First-principles data

We ran r2SCAN-D4//ωB97X-D3(BJ) on Cl atom loss from gaseous PdCl<sub>2</sub> to form PdCl (remark: not checked against measurements) and found that its BDE at 0 K is 2.73 eV.